Calculated properties

We ran optB88-vdW on LiLaSb (space group P4/nmm) and found that its magnetization M is 0.0 μB per atom.

We ran DFT-r2SCAN on pentamagnesium digallide (space group Ibam) and found that its magnetization M is 0.0 μB per atom.

We ran DFT-r2SCAN on Ba3ThRu2O9 (space group C2/c) and found that its magnetization M is 0.0 μB per atom.

When TaMo3 (space group Fm-3m) is calculated with DFT-r2SCAN, the magnetization M is 0.0 μB per atom.